Formula & Symmetry & Case & Functional & DOS within ~0.4 eV of E$_F$ [states/eV per atom] & Near-E$_F$ spin polarization [%] & Cell spin magnetic moment [μB] & Maximum atom-resolved spin moment [μB] \\
\hline
tetragonal VPd$_5$As & P4/mmm & Sn incorporated on the As sublattice, 1 of 4 replaced & HSE03 & 0.251 & 33.93 & 8.055 & 2.002 \\